Computed values

Q: What does r2SCAN give for Al substituting for Zn (next to 3 Au and 9 Zn) in AuZn5 (P-62m) (20% Al)?
A: The a-axis lattice constant is 4.630 Å, the lattice constant c is 4.825 Å and the mean dopant–neighbour distance over the 12 closest atoms is 2.767 Å.

Q: What does HSE03 give for tetragonal La3Ni2N3P2 (I4/mmm)?
A: The atomic volume is 15.3 Å³ per atom.

Q: What does PBEsol+DMFT give for a Cu-for-Cr substitution (8-fold site) in orthorhombic Cr3Au5 (Cmmm) (doped with 16.7% copper) (remark: not the ground state)?
A: The maximum PM-phase persistent d-shell moment is 4.483 μ_B and the max. instantaneous d moment is 4.545 μ_B.

Task: estimate the r2SCAN result for a Ba-for-Sr substitution (4-fold site) in orthorhombic Sr5Ag3 (Fmmm) (on 1 of 20 sublattice sites).
Answer: ΔE_sub 0.10 eV